1. Co2ZnSn4 in R-3m, no. 166, neutral point defect Zn_{Sn} (9-fold site), periodic cell with 28 atoms: GAM D(E) averaged from about 0.4 eV below to about 0.4 eV above E_F 0.607 states/eV per atom
2. SrNiCuGa in R3m, no. 160: rev-vdW-DF2 D(E) averaged from about 0.4 eV below to about 0.4 eV above E_F 0.549 states/eV per atom
3. ZrPtSe2Te2 in P-3m1, no. 164: optB86b-vdW D(E) averaged from about 0.4 eV below to about 0.4 eV above E_F 0.340 states/eV per atom
4. gamma-Nb4N3 in I4/mmm, no. 139, point defect Li_{Nb} (5-fold site), on 1 of 20 sublattice sites: DFT-HSE06 D(E) averaged from about 0.4 eV below to about 0.4 eV above E_F 0.329 states/eV per atom